Formula & Symmetry & System & Functional & Result \\
\hline
InSiTe$_{3}$ & P-31m & - & HSE06+D3(BJ) & computed widest gap in the density of states around E$_{F}$ 0.978 eV; computed occupied-unoccupied gap 0.978 eV \\
ZrIrPdAl & F-43m & (110) surface, 9.0 Å film & r2SCAN+rVV10 & WF 4.21 eV \\
Bi$_{4}$SeS$_{3}$Cl$_{4}$ & Pm & - & r2SCAN+D4 & volume 26.7 Å3/atom \\
HP2-SiS2 & P21/c & W substituting for Si (site 1 of 3), 1 in 12 & PBEsol+SOC & net spin magnetic moment per cell 1.937 μB; largest local magnetic moment (spin contribution) 1.167 μB; magnitude of the largest atomic orbital magnetic moment 0.125 μB \\